DFT (r2SCAN) run on wurtzite AlN (P63mc) finished: temperature derivative of thermal pressure in the a direction at 300 K = 2.1 MPa/K, thermal pressure coefficient along the b axis at 300 K = 2.1 MPa/K, thermal pressure slope ∂Pth/∂T along c at 300 K = 1.6 MPa/K
DFT (r2SCAN) run on chalcopyrite CdSiAs2 (#122) finished: temperature derivative of thermal pressure in the a direction at 300 K = 1.3 MPa/K, thermal pressure coefficient along the b axis at 300 K = 1.3 MPa/K, thermal pressure slope ∂Pth/∂T along c at 300 K = 0.97 MPa/K